monoclinic HfO2 in P21/c, W on Hf's site next to a vacancy of Hf, charge -1, spin 1/2, about C1 symmetry, nucleus: Hf with 7 O at 2.04 to 2.24 Å, 2.22 Å from the atom with the most spin; r2SCAN on HSE06 geometries (remark: this charge is never the stable one); net unpaired spin inside the atomic Voronoi polyhedron: -0.010 electrons
Ge, substitutional sulfur impurity adjacent to a substitutional silicon impurity, at the measured lattice, charge +1, spin 1/2, about Cs symmetry, nucleus: Ge with 4 Ge at 2.44 to 2.45 Å, 3.92 Å from the atom with the most spin; PBEsol on HSE06 geometries; net unpaired spin inside the atomic Voronoi polyhedron: 0.024 electrons